Calculated properties

Task: estimate the PBEsol+DMFT result for MnCo2Bi3S6 (C2/m).
Answer: largest persistent d-electron local moment in the paramagnet 2.508 Bohr magnetons and maximum short-time (τ = 0) d-shell moment 2.843 Bohr magnetons

Task: estimate the PBEsol+DMFT result for CaRhCoP2 (I-4m2) (under biaxial strain of +1.5% in the (100) plane, other dimensions fixed).
Answer: largest persistent d-electron local moment in the paramagnet 0.428 Bohr magnetons, maximum short-time (τ = 0) d-shell moment 1.422 Bohr magnetons and mass enhancement factor 1.550

Q: What does PBEsol+DMFT give for In6MoO12 (R-3)?
A: The largest persistent d-electron local moment in the paramagnet is 0.000 Bohr magnetons and the maximum short-time (τ = 0) d-shell moment is 1.550 Bohr magnetons.

Q: What does PBEsol+DMFT give for Sc2HfTiRu2Co2 (P4mm) (shear strain of +2.25% between the [001] and [110] directions)?
A: The largest persistent d-electron local moment in the paramagnet is 0.272 Bohr magnetons, the maximum short-time (τ = 0) d-shell moment is 1.576 Bohr magnetons and the mass enhancement factor is 1.419.